Simulation summary

- amorphous ternary oxide containing gallium and zinc in a mole ratio of 2 to 1, O atom (bonded to 2 Ga and 1 Zn; 3.70 Å from the defect) at an O vacancy (charge 0; the missing O was bonded to 3 Ga; nearest metals Ga at 1.4 Å, Ga at 2.2 Å, Ga at 2.8 Å, Zn at 3.3 Å and Ga at 3.3 Å): HSE06 on r2SCAN geometries (remark: such values missed their lab check; a learned potential made the glass) oxygen-17 quadrupolar coupling C_Q 5.93 MHz
- amorphous oxide with a metal composition of In:Ga:Zn = 2:3:1, O atom (bonded to 2 In and 1 Ga; 3.54 Å from the defect) at an O vacancy holding one H (charge -1; as H on metal; the missing O was bonded to 1 In, 2 Ga and 1 Zn; nearest metals Zn at 1.6 Å, Ga at 2.0 Å, Ga at 2.1 Å, In at 2.5 Å and Ga at 2.9 Å): LAK on r2SCAN geometries (remark: such values missed their lab check; a learned potential made the glass; it may ionize in a larger cell; metals trap two of the electrons, and in HSE06 such forms are almost never as stable as charge +1) oxygen-17 quadrupolar coupling C_Q 4.66 MHz
- amorphous ternary oxide containing indium and zinc in a mole ratio of 1 to 3, O atom (bonded to 1 In and 3 Zn; 3.75 Å from the defect) at interstitial H (charge -1; as a hydroxyl; nearest metals Zn at 2.2 Å, Zn at 2.4 Å, Zn at 2.5 Å, Zn at 2.5 Å and Zn at 2.6 Å): DFT-r2SCAN (remark: such values missed their lab check; a learned potential made the glass; it may ionize in a larger cell; metals trap two of the electrons, and in HSE06 such forms are almost never as stable as charge +1) oxygen-17 quadrupolar coupling C_Q 2.63 MHz, asymmetry parameter of the nuclear quadrupole interaction 0.54
- a-InGaZnO₄, O atom (bonded to 1 In, 1 Ga and 1 Zn; 3.34 Å from the defect) at an O vacancy holding one H (charge -1; as H on metal; the missing O was bonded to 1 In, 1 Ga and 1 Zn; nearest metals Ga at 1.7 Å, Zn at 1.7 Å, In at 2.4 Å, Ga at 2.6 Å and In at 2.9 Å): LAK on r2SCAN geometries (remark: such values missed their lab check; a learned potential made the glass; it may ionize in a larger cell; metals trap two of the electrons, and in HSE06 such forms are almost never as stable as charge +1; the sign means little, as η is near 1) oxygen-17 quadrupolar coupling C_Q 2.61 MHz
- amorphous In-Ga-Zn oxide (In:Ga:Zn = 4:1:1), O atom (bonded to 2 Ga and 1 Zn; to 2 Ga and 2 Zn without the defect; 2.63 Å from the defect) at an O vacancy (charge +2; the missing O was bonded to 2 In and 1 Ga; nearest metals In at 2.0 Å, Ga at 2.1 Å, In at 2.7 Å, Zn at 3.1 Å and Ga at 3.1 Å): LAK on r2SCAN geometries (remark: such values missed their lab check; a learned potential made the glass) oxygen-17 quadrupolar coupling C_Q -4.72 MHz
- amorphous ternary oxide containing gallium and zinc in a mole ratio of 5 to 1, O atom (bonded to 3 Ga; 3.63 Å from the defect) at an O vacancy holding one H (charge +1; as H on metal; the missing O was bonded to 3 Ga; nearest metals Ga at 1.8 Å, Ga at 2.1 Å, Ga at 2.9 Å, Ga at 3.1 Å and Ga at 3.7 Å): HSE06 on r2SCAN geometries (remark: such values missed their lab check; a learned potential made the glass; includes a lasting rearrangement of the glass) oxygen-17 quadrupolar coupling C_Q 5.10 MHz
- amorphous oxide with a metal composition of In:Ga:Zn = 3:2:1, O atom (bonded to 2 In and 2 Ga; 3.69 Å from the defect) at interstitial H (charge -1; as H on metal; nearest metals In at 1.8 Å, In at 1.9 Å, Ga at 2.9 Å, Ga at 3.0 Å and Ga at 3.1 Å): DFT-r2SCAN (remark: such values missed their lab check; a learned potential made the glass; usually not the lowest form at this charge; includes a lasting rearrangement of the glass) oxygen-17 quadrupolar coupling C_Q -2.74 MHz, asymmetry parameter of the nuclear quadrupole interaction 0.32
- amorphous In-Zn oxide (In:Zn = 1:1), O atom (neighbours Zn at 2.01 Å (which has 4 O), Zn at 2.04 Å (4 O), In at 2.13 Å (5 O), In at 2.15 Å (5 O); 3.94 Å from the defect) at an O vacancy holding one H (charge +1; as H on metal; the missing O was bonded to 3 In; nearest metals In at 1.9 Å, In at 2.3 Å, In at 2.6 Å, Zn at 3.3 Å and Zn at 3.3 Å): HSE06 on r2SCAN geometries (remark: such values missed their lab check; a learned potential made the glass; includes a lasting rearrangement of the glass) oxygen-17 quadrupolar coupling C_Q 3.22 MHz, asymmetry parameter of the nuclear quadrupole interaction 0.53
- amorphous oxide with a metal composition of In:Ga:Zn = 1:4:1, O atom (bonded to 2 In and 1 Ga; 2.53 Å from the defect) at interstitial H (charge -1; as H on metal; nearest metals Ga at 1.7 Å, Ga at 1.8 Å, Ga at 2.6 Å, Zn at 2.7 Å and In at 3.1 Å): DFT-r2SCAN (remark: such values missed their lab check; a learned potential made the glass; usually not the lowest form at this charge) oxygen-17 quadrupolar coupling C_Q 4.70 MHz, asymmetry parameter of the nuclear quadrupole interaction 0.74
- amorphous ternary oxide containing indium and gallium in a mole ratio of 2 to 1, O atom (bonded to 3 In; to 3 In and 1 Ga without the defect; 1.87 Å from the defect) at an O vacancy (charge +2; the missing O was bonded to 2 In and 2 Ga; nearest metals In at 1.8 Å, Ga at 2.1 Å, In at 2.2 Å, Ga at 2.6 Å and Ga at 3.4 Å): HSE06 on r2SCAN geometries (remark: such values missed their lab check; a learned potential made the glass; includes a lasting rearrangement of the glass) oxygen-17 quadrupolar coupling C_Q 4.76 MHz
- amorphous ternary oxide containing indium and zinc in a mole ratio of 1 to 2, O atom (bonded to 1 In and 3 Zn at 1.90 to 2.32 Å), undefected host, quenched structure no. 7: DFT-r2SCAN (remark: such values missed their lab check; a learned potential made the glass) oxygen-17 quadrupolar coupling C_Q 3.11 MHz, asymmetry parameter of the nuclear quadrupole interaction 0.67
- amorphous In-Ga-Zn oxide (In:Ga:Zn = 3:1:1), O atom (bonded to 3 In; 3.14 Å from the defect) at interstitial H (charge -1; as a hydroxyl; nearest metals Zn at 2.6 Å, In at 2.9 Å, In at 2.9 Å, Ga at 3.0 Å and In at 3.1 Å): DFT-r2SCAN (remark: such values missed their lab check; a learned potential made the glass; it may ionize in a larger cell; metals trap two of the electrons, and in HSE06 such forms are almost never as stable as charge +1) oxygen-17 quadrupolar coupling C_Q 5.14 MHz, asymmetry parameter of the nuclear quadrupole interaction 0.17